The initial uptake of bis(ethylbenzene)molybdenum with no inhibitor on bare Mo(110) surface versus a methylated amorphous SiO₂ surface used to model SiOCH, with 2.8 Si-CH₃ and 1.4 OH per nm² (precursor gas at 10 Pa) was studied in transition-state theory on r²SCAN+rVV10 (no better than guessing on published processes) (remark: this method missed its lab check on sticking probabilities; first steps on ideal surfaces, not a film's selectivity; one patch of a glass that a learned potential made; the limits are for a further step that takes 1 s or no time; the slab may have a lower form; this approach missed its lab check on selectivity; uptake on Mo(110) may be too high; uptake on SiOCH may be too low), where its lower limit of log_10[R_uptake(Mo(110))/R_uptake(SiOCH)] at 250 °C equals 11.7, its lower limit of log_10[R_uptake(Mo(110))/R_uptake(SiOCH)] at 350 °C equals 10.6, its upper limit of log10(R_Mo(110)/R_SiOCH) for uptake at 250 °C equals 15.1 and its upper limit of log10(R_Mo(110)/R_SiOCH) for uptake at 350 °C equals 15.8.